Relaxed structures from a DFT study of gaseous Cr(CO)4(NH3); name: amminetetracarbonylchromium

They can include metastable forms and fragments. An ion may have rearranged or come apart. Learned potentials proposed many of the starting structures.

The neutral form of Cr(CO)4(NH3) (4 C, 1 Cr, 3 H, 1 N and 4 O atoms, singlet), relaxed in ωB97X-D3(BJ):
13
pbc="F F F"
Cr 0.062 -0.04 -0.348
C -0.664 1.681 -0.706
O -1.203 2.662 -0.952
C 0.603 -1.842 -0.078
O 0.82 -2.962 0.049
C -1.557 -0.493 0.373
O -2.573 -0.774 0.844
C -0.5 -0.544 -2.033
O -0.848 -0.858 -3.085
N 1.337 0.704 1.251
H 1.625 1.674 1.167
H 0.735 0.643 2.067
H 2.163 0.148 1.449

The cation of Cr(CO)4(NH3) (4 C, 1 Cr, 3 H, 1 N and 4 O atoms, charge +1, quartet), relaxed in ωB97X-D3(BJ):
13
pbc="F F F"
Cr 0.226 0.422 -0.168
C -0.61 0.586 -2.006
O -1.077 0.675 -3.029
C 1.854 -0.408 -1.044
O 2.756 -0.875 -1.533
C 1.373 0.835 1.45
O 2.009 1.065 2.353
C -1.103 1.801 0.495
O -1.844 2.565 0.868
N -0.764 -1.42 0.556
H -1.38 -1.251 1.349
H -1.34 -1.867 -0.155
H -0.1 -2.128 0.864

The anion of Cr(CO)4(NH3) (4 C, 1 Cr, 3 H, 1 N and 4 O atoms, charge -1, doublet), relaxed in ωB97X-D3(BJ):
13
pbc="F F F"
Cr -0.055 -0.086 -0.35
C -0.555 1.637 -0.888
O -0.949 2.678 -1.253
C 0.777 -1.762 -0.262
O 1.216 -2.847 -0.232
C -1.463 -0.442 0.726
O -2.396 -0.686 1.396
C -0.941 -0.699 -1.814
O -1.526 -1.096 -2.747
N 1.314 0.731 1.175
H 2.2 0.986 0.758
H 0.902 1.552 1.6
H 1.476 0.035 1.892

The neutral form of Cr(CO)3(NH3) (3 C, 1 Cr, 3 H, 1 N and 3 O atoms, singlet), relaxed in ωB97X-D3(BJ):
11
pbc="F F F"
Cr -0.057 -0.093 -0.414
C 0.275 0.602 -2.073
O 0.492 1.061 -3.108
C -0.605 1.56 0.082
O -0.922 2.625 0.395
C 1.626 0.395 0.044
O 2.689 0.74 0.333
N -0.797 -1.565 0.971
H -0.341 -2.473 0.944
H -1.801 -1.719 0.966
H -0.561 -1.133 1.86

The cation of Cr(CO)3(NH3) (3 C, 1 Cr, 3 H, 1 N and 3 O atoms, charge +1, sextet), relaxed in ωB97X-D3(BJ):
11
pbc="F F F"
Cr 0.1 0.371 -0.201
C -0.156 0.099 -2.326
O -0.281 -0.018 -3.434
C -1.205 1.936 0.507
O -1.87 2.767 0.858
C 2.152 0.851 0.246
O 3.218 1.119 0.467
N -0.421 -1.529 0.833
H 0.145 -2.314 0.521
H -1.389 -1.806 0.687
H -0.294 -1.476 1.841

The anion of Cr(CO)3(NH3) (3 C, 1 Cr, 3 H, 1 N and 3 O atoms, charge -1, doublet), relaxed in ωB97X-D3(BJ):
11
pbc="F F F"
Cr -0.082 -0.129 -0.511
C 0.26 0.609 -2.134
O 0.515 1.147 -3.136
C -0.598 1.48 0.095
O -0.91 2.541 0.479
C 1.562 0.338 0.035
O 2.632 0.668 0.378
N -0.757 -1.488 1.022
H -0.319 -2.393 0.883
H -1.759 -1.624 0.932
H -0.545 -1.15 1.957
